First-principles data

PBEsol predicts that Pd substituting for Co (12-fold site) in GdCo9Si2 [I41/amd] (1 in 18) has a substitutional energy of -0.4 eV.
r2SCAN predicts that W substituting for Cd in CdSe [Fm-3m] (1 in 16) (remark: doubtful: a missing or small moment may come from starting with too little spin, or none) has a substitutional energy of 3.2 eV.
LDA predicts that Cl substituting for Se (site 2 of 4) in a sheet of Hf2ZrTiSe8 (1 in 16) (remark: doubtful: it includes the strain energy of another functional's geometry) has a substitutional energy of -1.1 eV.
r2SCAN gives Ce substituting for Mo in Mo [Im-3m] (1 in 32) (remark: doubtful) a substitutional energy of 1.6 eV.
PBEsol gives a Mg atom occupying a Ti lattice site in hexagonal TiGa₆ [P6₃/mmc, No. 194] (substituted fraction x = 1/6) (remark: doubtful) a substitutional energy of 1.9 eV.
r2SCAN gives a Cu atom occupying a Li lattice site in cubic LiPd₂ [Fd3̄m, No. 227] (substituted fraction x = 1/8) a substitutional energy of 1.6 eV.
r2SCAN gives a Ca atom occupying a La lattice site (next to 12 La) in tetragonal La₅Au [P4/mmm, No. 123] (substituted fraction x = 1/20) a substitutional energy of 0.2 eV.
r2SCAN+D3(BJ) gives a P atom occupying a S lattice site (site 3 of 5) in monoclinic Hf₄NbS₁₀ [C2/m, No. 12] (substituted fraction x = 1/30) (remark: doubtful: the cells may differ in a second way, such as a distortion that only some of them made, so their differences needn't come from the stated change) a substitutional energy of 1.7 eV.
r2SCAN gives a Co atom occupying a Cu lattice site (site 1 of 4) in trigonal Mg₃ZrCu₈ [P3m1, No. 156] (substituted fraction x = 1/24) a substitutional energy of 0.7 eV.
PBEsol gives a Cl atom occupying a C lattice site in trigonal Ti₂W₄CN₅ [P3m1, No. 156] (substituted fraction x = 1/4) a substitutional energy of 1.7 eV.
r2SCAN predicts that Ag substituting for Cu in Hf2CuAs4 [P-4m2] (1 in 4) has a substitutional energy of 0.6 eV.
optB86b-vdW gives a Mo atom occupying a vanadium lattice site in tetragonal VSiSb [P4/nmm, No. 129] (substituted fraction x = 1/8) (remark: doubtful: it includes the strain energy of another functional's geometry) a substitutional energy of 0.3 eV.